DFT results

* Ca3LaTi4N8 [Cmm2]: r²SCAN bulk modulus 144 GPa
* V4N5 [P63/mmc]: GGA-PBEsol bulk modulus 342 GPa
* HfZrOsPdSb2 [R3m]: GGA-PBEsol bulk modulus 148 GPa
* Y6Al2O [Fm-3m]: GGA-PBEsol bulk modulus 68 GPa
* PbCu2MoO6 [Pbca]: r²SCAN+U bulk modulus 53 GPa
* ScHf2Ir2PtSnBiTe [Cm]: r²SCAN bulk modulus 141 GPa
* Cu2HgSiTe3S [Cm]: r²SCAN+rVV10 bulk modulus 60 GPa
* MgAl2SiAs4 [Pmn21]: r²SCAN bulk modulus 71 GPa
* RuAl6Ge2 [P-62m]: r²SCAN bulk modulus 96 GPa
* Sr3InAs3 [Pnma]: r²SCAN+rVV10 bulk modulus 42 GPa
* Cu9Zn7Ga2 [P-31m]: r²SCAN bulk modulus 135 GPa
* W2O3(PO4)2 [R-3m]: r²SCAN+U bulk modulus 90 GPa
* AuAlO2 [R-3m]: r²SCAN+rVV10 bulk modulus 200 GPa
* K2NaAgAl4S8 [P212121]: r²SCAN+rVV10 bulk modulus 44 GPa
* Gd3YO6 [Ia-3]: r²SCAN bulk modulus 143 GPa
* BiSb3Te6 [C2/m]: r²SCAN+rVV10 bulk modulus 30 GPa [expt.: Bi0.5Sb1.5Te3 (alloy, R-3m): bulk modulus 43.7 GPa (initial sample before powdering, 4 mass% excess Te, ultrasonic)]